Simulation summary

With transition-state theory on optB88-vdW//r²SCAN+rVV10 (no better than guessing on published processes), we obtain for the initial uptake of trimethylaluminium with no inhibitor on clean Cu(111) surface versus an a-HfO2 surface with 6.7 OH groups per nm² (precursor at 10 Pa) (remark: r2SCAN+rVV10 missed its lab check on sticking probabilities; first steps on ideal surfaces, not a film's selectivity; one patch of a glass that a learned potential made; the limits are for a further step that takes 1 s or no time; this approach missed its lab check on selectivity; uptake on Cu(111) may be too high) a lower limit of log10 of the uptake rate on Cu(111) over that on HfO2 (150 °C) of -8.7, a lower limit of log10 of the uptake rate on Cu(111) over that on HfO2 (250 °C) of -7.9, a lower limit of log10 of the uptake rate on Cu(111) over that on HfO2 (350 °C) of -7.4, a upper limit of log10 of the uptake rate on Cu(111) over that on HfO2 (150 °C) of 0.0, a upper limit of log10 of the uptake rate on Cu(111) over that on HfO2 (250 °C) of -0.2 and a upper limit of log10 of the uptake rate on Cu(111) over that on HfO2 (350 °C) of -0.5.